Simulation summary

DFT-r2SCAN run on D022 niobium trialuminide (I4/mmm) finished: mean density of states in a window of roughly ±0.2 eV centred on E_F = 0.139 states/eV per atom, Voigt–Reuss–Hill shear modulus = 116.1 GPa, modulus of elasticity (Hill average) = 271.6 GPa, elastic stiffness constant C11 = 267.2 GPa, elastic stiffness constant C12 = 101.0 GPa, elastic stiffness constant C13 = 51.33 GPa
LDA+U run on beta-erbium dihydride, (110) plane strained biaxially by +1% finished: net spin moment = 0.95 μB/atom
DFT (LDA) run on R-niobium pentoxide (C2/m), uniaxially strained by +2% along [010], zero transverse strain finished: calculated energy band gap = 1.81 eV; vs experiment: unstrained Nb2O5 (amorphous): band gap = 3.4 eV
mBEEF run on Hf2CoN (Cmcm) finished: mean density of states in a window of roughly ±0.2 eV centred on E_F = 0.612 states/eV per atom